ordered CsMg0.5Cd0.5P in P-4m2, tetragonal, Ag_Cd defect, 1 out of 8 / r²SCAN / lattice constant a 4.505 Å / lattice constant c 8.721 Å / mean distance from the doped site to its 4 nearest neighbours 2.705 Å / change in volume per atom -0.285 %
ordered Sc0.25In0.5Ga0.25N in Cm, monoclinic, Mg_Sc defect, 1 out of 4 / r²SCAN / lattice constant a 10.57 Å / lattice constant b 3.195 Å / lattice constant c 5.523 Å / mean distance from the doped site to its 6 nearest neighbours 2.289 Å / change in volume per atom -0.572 %